zinc-blende ZnSe in F-43m, Cu on Zn's site by HSE06 hybrid DFT (remark: less sure for a partly filled d or f shell; the host's gap may be too narrow; this method missed its lab check) → acceptor ionization energy (−/0) 0.68 eV, Ec − ε(−/0) 1.74 eV; vs experimental value: ZnSe (F-43m): defect level above the valence band 0.6 eV (for Cu, acceptor, Zn site), defect level below the conduction band 1.98 eV (single crystal, for Cu, acceptor, Cu on Zn site, singly negative to neutral)
C-type Y₂O₃, point defect Zn_Y, 24d site, 6-fold O coordination, mean distance 2.28 Å by r²SCAN with HSE06 band edges + a polaron self-interaction correction (remark: the host's gap may be too narrow; the carriers probably lie mostly on the host's atoms; this method missed its lab check) → acceptor ionization energy (−/0) 1.43 eV, Ec − ε(−/0) 4.23 eV
α-GeTe in R3m, point defect Agᵢ by DD-RSH-CAM (remark: a lower state may be missing; spin-orbit coupling matters here, and is left out; less sure for a partly filled d or f shell; this method missed its lab check) → ε(−/+) − Ev 0.42 eV, Ec − ε(−/+) 0.13 eV
4H-SiC in P63mc, interstitial B, net spin 1 μB at charge 0 and 0 μB at charge -1 by HISS (remark: one charge is never the lowest (negative U); this method missed its lab check) → acceptor ionization energy (−/0) 2.65 eV, Ec − ε(−/0) 1.03 eV
2H-MoSe₂, point defect Nᵢ by r²SCAN+rVV10 with HSE06 band edges (remark: a lower state may be missing) → acceptor ionization energy (−/0) 0.65 eV, Ec − ε(−/0) 0.75 eV
BN in F-43m, point defect Crᵢ by r²SCAN with HSE06 band edges (remark: a lower state may be missing; less sure for a partly filled d or f shell; an unsure finite-size correction; the host's gap may be too narrow) → ε(2+/3+) − Ev 0.30 eV, Ec − ε(2+/3+) 5.49 eV, ε(+/2+) − Ev 1.61 eV, Ec − ε(+/2+) 4.18 eV
wurtzite BeO in P6₃mc, point defect Ru_Be by r²SCAN with HSE06 band edges (remark: less sure for a partly filled d or f shell; an unsure finite-size correction; the carriers may be the host's own; a charge may not be stable; the host's gap may be too narrow) → ε(2+/3+) − Ev 0.57 eV, Ec − ε(2+/3+) 8.99 eV
HfZrO4 in Pc, Si on Hf's site next to a vacancy of O, an ordered alloy, in its lowest form at each charge by DD-r²SCAN (remark: not checked against measurements) → acceptor ionization energy (−/0) 5.11 eV, pressure coefficient of ε(0/-1) − EV -13 meV/GPa, d[EC − ε(0/-1)]/dP 26 meV/GPa
hexagonal La2O3 in P-3m1, W on La's site by DD-RSH-CAM (remark: spin-orbit coupling matters here, and is left out; less sure for a partly filled d or f shell; r2SCAN misplaces the host's 4f levels; the host's gap may be too wide) → ε(2+/3+) − Ev 3.94 eV, Ec − ε(2+/3+) 2.35 eV, ε(0/2+) − Ev 4.36 eV, Ec − ε(0/2+) 1.92 eV, acceptor ionization energy (−/0) 4.96 eV, Ec − ε(−/0) 1.32 eV
α-Al2O3 in R-3c, Mo on Al's site by DD-RSH-CAM (remark: less sure for a partly filled d or f shell; the host's gap may be too wide) → ε(2+/3+) − Ev 2.25 eV, Ec − ε(2+/3+) 7.73 eV, ε(+/2+) − Ev 3.13 eV, Ec − ε(+/2+) 6.85 eV, ε(0/+) − Ev 4.41 eV, donor ionization energy (0/+) 5.57 eV
β-Ga₂O₃ in C2/m, F_O-Va_Ga, ground-state structure at each charge state q by r2SCAN meta-GGA (remark: not checked against measurements) → ε(2−/−) − Ev 1.24 eV, pressure coefficient of ε(-1/-2) − EV 18 meV/GPa, d[EC − ε(-1/-2)]/dP 27 meV/GPa
C_S defect in a free-standing 1T-ZrS₂ monolayer by r²SCAN+rVV10 (remark: the same atoms are lower as another defect; one charge is never the lowest in HSE06 (negative U); such values missed their lab check) → ε(0/+) − Ev 0.61 eV, donor ionization energy (0/+) 0.93 eV, Fermi-level position of the +1/0 charge-state transition, with the vacuum level as zero -6.19 eV, acceptor ionization energy (−/0) 1.09 eV, Ec − ε(−/0) 0.45 eV, Fermi-level position of the 0/-1 charge-state transition, with the vacuum level as zero -5.71 eV